{"compound": "CoRh2Ir", "space_group": "I-4m2", "method": "HSE06", "computed band gap [eV]": 0.00}
{"compound": "SrPd3In3", "space_group": "P63/m", "method": "r2SCAN", "field gradient Vzz (Sr) [×10²¹ V/m²]": 2.78, "field gradient's asymmetry (Sr)": 0.00, "quadrupole coupling size (Sr) [MHz]": 20.5, "highest NQR line (Sr) [MHz]": 3.42, "field gradient Vzz (Pd) [×10²¹ V/m²]": 9.91, "field gradient's asymmetry (Pd)": 0.11}
{"compound": "ordered CsNa0.5Li0.5Se", "space_group": "Ibam", "method": "r2SCAN + spin-orbit coupling", "valence spin splitting [meV]": 0.00, "valence spin splitting coefficient α [eV Å]": 0.00, "conduction spin splitting [meV]": 0.00, "conduction spin splitting coefficient α [eV Å]": 0.00}
{"compound": "Cs2LiCmCl6", "space_group": "Fm-3m", "method": "r2SCAN+rVV10", "electron density of states mass [m_e]": 21, "effective density of conduction states at 300 K [per cm³]": 2.5e+21, "distance to the next conduction band of its spin [eV]": 0.14, "distance to the conduction bottom of the other spin [eV]": 1.01, "hole mass [m_e]": 2.7, "hole density of states mass [m_e]": 8.4}
{"compound": "Cs2RbGaO3", "space_group": "C2/m", "method": "r2SCAN", "volume [Å³ per atom]": 22.4}
{"compound": "La2Pd2Ge", "space_group": "Immm", "method": "r2SCAN", "states at the Fermi level per eV per atom of its element (La 5d)": 0.32, "states at the Fermi level per eV per atom of its element (La 4f)": 0.046, "states at the Fermi level per eV per atom of its element (Pd 4d)": 0.10, "states at the Fermi level per eV per atom of its element (Ge 4s)": 0.026, "states at the Fermi level per eV per atom of its element (Ge 4p)": 0.20}
{"compound": "Ba10Sb4O3", "space_group": "I4/mmm", "method": "r2SCAN+rVV10", "energy of formation [eV per atom]": -1.81}
{"compound": "Co2NiAl4", "space_group": "R-3m", "method": "r2SCAN", "volume [Å³ per atom]": 12.7}
{"compound": "Sc4Ru2ZnGa", "space_group": "R-3m", "method": "r2SCAN", "reflectance (450 nm) [%]": 46, "reflectance (550 nm) [%]": 45, "reflectance (633 nm) [%]": 40, "reflectance (650 nm) [%]": 39}
{"compound": "Ca3In2Ga2", "space_group": "C2/m", "method": "r2SCAN", "permittivity at 633 nm (ε1)": -2.7, "permittivity at 633 nm (ε2)": 21}
{"compound": "NbMoNi14", "space_group": "P4/mmm", "method": "r2SCAN", "magnetisation [T]": 0.26, "spin polarisation at Fermi level [%]": -78}
{"compound": "PbS", "space_group": "P6_3mc", "experiment": "PbS (Fm-3m): electron mass 0.1 m_e", "method": "r2SCAN+rVV10", "mean electron mass [electron masses]": 0.23}
{"compound": "Hf27P16", "space_group": "Immm", "method": "r2SCAN", "electrons per atom (filled shells, Hf 5d)": 3.2, "band centre from the Fermi level (filled shells, Hf 5d) [eV]": -2.53, "electrons per atom (filled shells, P 3p)": 3.7, "band centre from the Fermi level (filled shells, P 3p) [eV]": -4.45}
{"compound": "Ca2CuSn2", "space_group": "C2/m", "method": "r2SCAN", "interband ε2 (0.5 eV)": 11, "interband ε2 (0.75 eV)": 9.2, "interband ε2 (1 eV)": 11, "interband ε2 (1.25 eV)": 12, "interband ε2 (1.5 eV)": 15, "interband ε2 (2 eV)": 22}
{"compound": "Rb3Cd2NiF9", "space_group": "P-3m1", "method": "r2SCAN+U", "hole mass (in the ab plane) [m_e]": 2.3, "hole mass (along c) [m_e]": 16}
{"compound": "Ca2La3Ge3", "space_group": "P6_3/mcm", "method": "r2SCAN", "elastic constant (C11) [GPa]": 108, "elastic constant (C12) [GPa]": 41.2, "elastic constant (C13) [GPa]": 20.6, "elastic constant (C33) [GPa]": 84.8, "elastic constant (C44) [GPa]": 28.9}
{"compound": "CaPdSn2", "space_group": "P2_1/m", "method": "r2SCAN", "mean Bader basin volume (Ca) [Å³]": 15.4, "mean Bader basin volume (Pd) [Å³]": 25.0, "mean Bader basin volume (Sn) [Å³]": 29.1}
{"compound": "La3Au2Ge2", "space_group": "C2/m", "method": "r2SCAN", "elastic constant (C44) [GPa]": 32.0, "elastic constant (C55) [GPa]": 26.6, "elastic constant (C66) [GPa]": 30.8, "elastic constant (C15) [GPa]": 2.5, "elastic constant (C25) [GPa]": 8.0, "elastic constant (C35) [GPa]": 19.7}
{"compound": "TiPd9Zn2", "space_group": "P4/mmm", "method": "r2SCAN", "mean interband ε2 from 800 to 2500 nm": 40}
{"compound": "SrPd4Ga6", "space_group": "P-6m2", "method": "r2SCAN", "plasma frequency [eV]": 5.12, "rms Fermi velocity [×10⁵ m/s]": 7.82, "resistivity times mean free path [×10⁻¹⁶ Ω m²]": 15.4, "lowest plasma frequency [eV]": 4.01, "highest plasma frequency [eV]": 6.83, "resistivity times mean free path along best axis [×10⁻¹⁶ Ω m²]": 9.40}
{"compound": "LaPt4Au", "space_group": "F-43m", "method": "r2SCAN", "mean Bader basin volume (La) [Å³]": 18.2, "mean Bader basin volume (Pt) [Å³]": 18.1, "mean Bader basin volume (Au) [Å³]": 20.6}
{"compound": "Cs2HgS2", "space_group": "Pbam", "method": "r2SCAN+rVV10 shifted to the HSE06 gap", "refractive index at long wavelengths": 2.00, "electronic permittivity": 4.00, "refractive index at 589 nm": 2.09, "birefringence at long wavelengths": 0.375, "birefringence at 589 nm": 0.455, "Abbe number": 15}
{"compound": "ordered Mg0.5Zn0.5Ni2O4", "space_group": "C2/m", "method": "r2SCAN+U", "electron density of states mass [m_e]": 0.86, "effective density of conduction states at 300 K [per cm³]": 2e+19, "distance to the next conduction band of its spin [eV]": 0.39, "hole mass [m_e]": 2.1, "hole density of states mass [m_e]": 3.1, "effective density of valence states at 300 K [per cm³]": 1.4e+20}
{"compound": "Ba2YSe3", "space_group": "C2/m", "method": "r2SCAN+rVV10", "absorption of a small sphere in water (400 to 700 nm) [μm²/μm³]": 2.2, "absorption of a small sphere in water (700 to 1350 nm) [μm²/μm³]": 28}